Simulation summary

| Compound | Case | Method | Remark | Result |
|---|---|---|---|---|
| amorphous InGaZnO4 quenched at 270 K/ps | O atom (bonded to 1 In, 1 Ga and 1 Zn; 3.28 Å from the defect) at an O vacancy holding one H (charge +1; as H on metal; the missing O was bonded to 1 In, 1 Ga and 2 Zn; nearest metals Zn at 1.6 Å, In at 2.2 Å, Zn at 2.6 Å, Ga at 3.1 Å and In at 3.4 Å) | r2SCAN | such values missed their lab check; a learned potential made the glass; includes a lasting rearrangement of the glass | ¹⁷O quadrupole coupling C_Q (eQV_zz/h) 5.88 MHz; quadrupolar asymmetry parameter η_Q 0.14 |
| amorphous In-Ga-Zn-O (In:Ga:Zn = 3:1:2) | O atom (bonded to 2 In and 2 Zn; 2.70 Å from the defect) at interstitial H (charge -1; as H on metal; nearest metals In at 1.7 Å, Zn at 2.4 Å, Zn at 2.4 Å, Zn at 2.5 Å and In at 2.8 Å) | HSE06 on r2SCAN geometries | such values missed their lab check; a learned potential made the glass; usually not the lowest form at this charge | ¹⁷O quadrupole coupling C_Q (eQV_zz/h) -2.37 MHz |
| amorphous In-Ga-Zn-O (In:Ga:Zn = 1:1:2) | O atom (bonded to 2 In and 2 Zn; 3.78 Å from the defect) at interstitial H (charge -1; as a hydroxyl; nearest metals Zn at 2.5 Å, Zn at 2.6 Å, Ga at 2.9 Å, In at 3.4 Å and Ga at 3.5 Å) | HSE06 on r2SCAN geometries | such values missed their lab check; a learned potential made the glass; metals trap two of the electrons, and in HSE06 such forms are almost never as stable as charge +1 | ¹⁷O quadrupole coupling C_Q (eQV_zz/h) -1.75 MHz |
| amorphous In-Ga-Zn oxide (In:Ga:Zn = 2:2:1) | O atom (bonded to 4 In at 2.07 to 2.47 Å), defect-free, quenched sample 1 | r2SCAN | such values missed their lab check; a learned potential made the glass; the sign means little, as η is near 1 | ¹⁷O quadrupole coupling C_Q (eQV_zz/h) 3.52 MHz; quadrupolar asymmetry parameter η_Q 0.99 |